Computed values

(101) face of α-cristobalite (SiO2) bearing 4.9 single silanols (≡Si–OH) per square nanometre, reaction O-Ta(NtBu)(NEtMe)2* + H2O → O-Ta(NtBu)(NEtMe)(OH)* + HNEtMe (co-reactant's ligand exchange; following O-H* + Ta(NtBu)(NEtMe)3 → O-Ta(NtBu)(NEtMe)2* + HNEtMe; the grafted Ta is bonded to one O of the surface), 1.63 nm² cell | r2SCAN+rVV10 (remark: not checked against measurements; the reference surface relaxed to a lower form) | E(pre-reaction complex) − E(surface) − E(gas-phase reactant) -0.74 eV | ΔE from infinitely separated reactants to infinitely separated products 0.22 eV | E(separated products) − E(separated reactants) at the best site found -0.52 eV | ΔE (separated reactants → adsorbed products, before desorption) -0.79 eV | desorption energy of the gas-phase product 1.01 eV
(2×1) dimer reconstruction of silicon (100) bearing one chemisorbed hydrogen atom on each dimer atom, reaction Si-H* + Al(NMe2)3 → Si-Al(NMe2)2* + HNMe2 (ligand exchange on a hydrogen-ended surface), 1.18 nm² cell | HSE06-D3(BJ)//r2SCAN+rVV10 (remark: not checked against measurements) | E(pre-reaction complex) − E(surface) − E(gas-phase reactant) -0.75 eV | ΔE from infinitely separated reactants to infinitely separated products -0.22 eV | ΔE (separated reactants → adsorbed products, before desorption) -1.61 eV | desorption energy of the gas-phase product 1.39 eV